## amorphous InGaZnO4 of low density (4.75 g/cm³), In atom (with a share of the trapped electrons; neighbours O at 2.14, 2.16 and 2.18 Å; nearest metal In at 2.96 Å; 3.56 Å from the defect) at interstitial H (charge -1; as a hydroxyl; nearest metals In at 2.5 Å, Zn at 2.7 Å, Zn at 2.7 Å, In at 3.6 Å and Ga at 3.6 Å)
LAK on r2SCAN geometries results
remark: such values missed their lab check, which had only other elements; a learned potential made the glass; metals trap two of the electrons, and in HSE06 such forms are almost never as stable as charge +1
¹¹⁵In NMR quadrupolar coupling parameter C_Q: -211 MHz
ηQ: 0.66

## amorphous multicomponent oxide with In, Ga and Zn cations in a mole ratio of 10:1:1, In atom (bonded to 6 O at 2.06 to 2.29 Å) (the higher in coupling of 2 such), defect-free quenched configuration #5
HSE06 on r2SCAN geometries results
remark: such values missed their lab check, which had only other elements; a learned potential made the glass
¹¹⁵In NMR quadrupolar coupling parameter C_Q: 190 MHz

## amorphous In-Ga oxide (In:Ga = 1:2), In atom (bonded to 5 O; to 6 O without the defect; 2.72 Å from the defect) at an O vacancy holding one H (charge +1; as H on metal; the missing O was bonded to 1 In and 3 Ga; nearest metals Ga at 1.9 Å, Ga at 1.9 Å, Ga at 2.4 Å, In at 2.7 Å and Ga at 3.2 Å)
r²SCAN results
remark: such values missed their lab check, which had only other elements; a learned potential made the glass
¹¹⁵In NMR quadrupolar coupling parameter C_Q: 228 MHz
ηQ: 0.53

## amorphous In2O3, In atom (bonded to 5 O at 2.05 to 2.23 Å), defect-free, quenched sample 7
r²SCAN results
remark: such values missed their lab check, which had only other elements; a learned potential made the glass
¹¹⁵In NMR quadrupolar coupling parameter C_Q: 303 MHz
ηQ: 0.79

## In-Zn-O in the amorphous phase (In:Zn at. ratio 5:1), In atom (bonded to 6 O; 2.69 Å from the defect) at interstitial H (charge +1; as a hydroxyl; nearest metals In at 2.7 Å, Zn at 2.7 Å, In at 2.8 Å, In at 2.9 Å and In at 3.2 Å)
HSE06 on r2SCAN geometries results
remark: such values missed their lab check, which had only other elements; a learned potential made the glass; includes a lasting rearrangement of the glass
¹¹⁵In NMR quadrupolar coupling parameter C_Q: -187 MHz

## In-Ga-O in the amorphous phase (In:Ga at. ratio 2:1), In atom (bonded to 5 O and 1 H; to 6 O without the defect; 2.05 Å from the defect) at interstitial H (charge -1; as H on metal; nearest metals In at 1.8 Å, In at 2.0 Å, In at 2.1 Å, Ga at 3.2 Å and In at 3.5 Å)
r²SCAN results
remark: such values missed their lab check, which had only other elements; a learned potential made the glass; usually not the lowest form at this charge
¹¹⁵In NMR quadrupolar coupling parameter C_Q: 319 MHz
ηQ: 0.87

## amorphous In-Ga-Zn oxide (In:Ga:Zn = 3:2:1), In atom (bonded to 5 O; to 4 O without the defect; 2.45 Å from the defect) at interstitial H (charge +1; as a hydroxyl; nearest metals In at 2.4 Å, In at 2.6 Å, Ga at 3.0 Å, In at 3.1 Å and In at 3.3 Å)
LAK on r2SCAN geometries results
remark: such values missed their lab check, which had only other elements; a learned potential made the glass
¹¹⁵In NMR quadrupolar coupling parameter C_Q: -312 MHz

## amorphous In-Ga-Zn oxide (In:Ga:Zn = 5:1:6), In atom (bonded to 5 O; 3.45 Å from the defect) at an O vacancy (charge 0; the missing O was bonded to 3 In; nearest metals In at 1.5 Å, In at 2.2 Å, In at 2.6 Å, In at 3.5 Å and Zn at 3.5 Å)
HSE06 on r2SCAN geometries results
remark: such values missed their lab check, which had only other elements; a learned potential made the glass; includes a lasting rearrangement of the glass
¹¹⁵In NMR quadrupolar coupling parameter C_Q: -123 MHz

## In-Zn-O in the amorphous phase (In:Zn at. ratio 1:1), In atom (bonded to 5 O and 1 H; to 6 O without the defect; 1.95 Å from the defect) at an O vacancy with one H 4.6 Å away (charge -1; as H on metal; the missing O was bonded to 3 In and 1 Zn; the metals nearest to the vacant site are In at 1.7 Å, In at 2.3 Å, In at 2.5 Å, In at 2.5 Å and Zn at 3.5 Å)
HSE06 on r2SCAN geometries results
remark: such values missed their lab check, which had only other elements; a learned potential made the glass; it may ionize in a larger cell; metals trap two of the electrons, and in HSE06 such forms are almost never as stable as charge +1
¹¹⁵In NMR quadrupolar coupling parameter C_Q: 116 MHz

## In-Ga-O in the amorphous phase (In:Ga at. ratio 3:1), In atom (bonded to 6 O; 3.34 Å from the defect) at interstitial H (charge -1; as a hydroxyl; nearest metals In at 2.5 Å, In at 2.6 Å, In at 2.8 Å, In at 3.0 Å and In at 3.3 Å)
LAK on r2SCAN geometries results
remark: such values missed their lab check, which had only other elements; a learned potential made the glass; it may ionize in a larger cell; metals trap two of the electrons, and in HSE06 such forms are almost never as stable as charge +1
¹¹⁵In NMR quadrupolar coupling parameter C_Q: 114 MHz

## In-Zn-O in the amorphous phase (In:Zn at. ratio 2:1), In atom (bonded to 6 O; 3.72 Å from the defect) at an O vacancy with one H 3.7 Å away (charge -1; as H on metal; the missing O was bonded to 1 In and 2 Zn; the metals nearest to the vacant site are Zn at 1.7 Å, In at 1.8 Å, Zn at 1.8 Å, Zn at 3.0 Å and In at 3.4 Å)
HSE06 on r2SCAN geometries results
remark: such values missed their lab check, which had only other elements; a learned potential made the glass; it may ionize in a larger cell; metals trap two of the electrons, and in HSE06 such forms are almost never as stable as charge +1
¹¹⁵In NMR quadrupolar coupling parameter C_Q: 200 MHz

## amorphous multicomponent oxide with In, Ga and Zn cations in a mole ratio of 1:2:1, In atom (bonded to 5 O; 3.64 Å from the defect) at interstitial H (charge -1; as H on metal; nearest metals Ga at 1.6 Å, Zn at 2.2 Å, Zn at 2.6 Å, Ga at 3.1 Å and Ga at 3.2 Å)
LAK on r2SCAN geometries results
remark: such values missed their lab check, which had only other elements; a learned potential made the glass; usually not the lowest form at this charge; includes a lasting rearrangement of the glass
¹¹⁵In NMR quadrupolar coupling parameter C_Q: -84 MHz

## amorphous multicomponent oxide with In, Ga and Zn cations in a mole ratio of 5:1:3, In atom (bonded to 5 O at 2.07 to 2.29 Å) (the lower in coupling of 2 such), defect-free quenched configuration #6
HSE06 on r2SCAN geometries results
remark: such values missed their lab check, which had only other elements; a learned potential made the glass
¹¹⁵In NMR quadrupolar coupling parameter C_Q: -215 MHz

## amorphous In-Ga-Zn oxide (In:Ga:Zn = 1:3:6), In atom (bonded to 5 O; to 6 O without the defect; 2.46 Å from the defect) at an O vacancy holding one H (charge +1; as H on metal; the missing O was bonded to 3 In and 1 Zn; nearest metals In at 2.2 Å, In at 2.5 Å, Zn at 2.5 Å, In at 2.5 Å and In at 3.0 Å)
r²SCAN results
remark: such values missed their lab check, which had only other elements; a learned potential made the glass
¹¹⁵In NMR quadrupolar coupling parameter C_Q: -210 MHz
ηQ: 0.86

## amorphous multicomponent oxide with In, Ga and Zn cations in a mole ratio of 2:1:2, In atom (bonded to 6 O; 2.74 Å from the defect) at interstitial H (charge +1; as a hydroxyl; nearest metals Ga at 2.5 Å, Ga at 2.5 Å, Zn at 2.6 Å, In at 2.7 Å and In at 2.7 Å)
LAK on r2SCAN geometries results
remark: such values missed their lab check, which had only other elements; a learned potential made the glass; includes a lasting rearrangement of the glass
¹¹⁵In NMR quadrupolar coupling parameter C_Q: -199 MHz

## amorphous multicomponent oxide with In, Ga and Zn cations in a mole ratio of 1:4:1, In atom (with a share of the trapped electrons; neighbours O at 2.25, 2.30, 2.35 and 2.44 Å; nearest metal Zn at 3.21 Å; 2.29 Å from the defect) at an O vacancy (charge 0; the missing O was bonded to 1 In, 1 Ga and 1 Zn; nearest metals In at 2.3 Å, Zn at 2.3 Å, Ga at 2.6 Å, Ga at 2.6 Å and Zn at 3.2 Å)
HSE06 on r2SCAN geometries results
remark: such values missed their lab check, which had only other elements; a learned potential made the glass; it may ionize in a larger cell; includes a lasting rearrangement of the glass
¹¹⁵In NMR quadrupolar coupling parameter C_Q: 208 MHz
ηQ: 0.38